First-principles data

Fe5Pd7 (C2/m) by r²SCAN → net spin moment 1.47 μB/atom
iron (1 1 1) (Fm-3m), 7.9 Å slab by LDA (remark: doubtful) → net spin moment 0.00 μB/atom